First-principles data

| Formula | Symmetry | Case | Functional | Result |
|---|---|---|---|---|
| In2 Sb1 | P6$_3$/mmc, hexagonal | - | r²SCAN | lattice parameter along the a axis 5.375 Å; c 6.530 Å; density ρ 7.143 g/cm3; mean nearest-neighbor separation 3.157 Å; mean bond length at the In site for 11-fold coordination 3.408 Å |
| Ni1 Pd2 Zn1 | Fm$\bar{3}$m, cubic | - | mBEEF | volume 13.4 Å³ per atom |
| Mo1 Se2 Te2 Ti1 | P2/m, monoclinic | - | r2SCAN+rVV10 | E$_{form}$ -0.64 eV/atom |
| Al1 As2 Bi1 Ga3 P1 | Pm, monoclinic | - | PBEsol | volume 24.0 Å³ per atom |
| MgZnTe2 | P-4m2 | +0.5% biaxial strain in the (100) plane | DD-RSH-CAM | calculated minimum vertical band gap 2.707 eV |
| Cd4 Hg1 S1 Te4 | R3m, rhombohedral | - | r²SCAN | E$_{form}$ -0.51 eV/atom |
| F4 In1 Y1 | C2/c, monoclinic | - | r²SCAN | mean bond length at the Y site for 6-fold coordination 2.182 Å |
| Cs$_2$HfBr$_6$ (cesium hafnium bromide) | P$\bar{3}$m1, trigonal | - | LDA | calculated minimum vertical band gap 3.132 eV |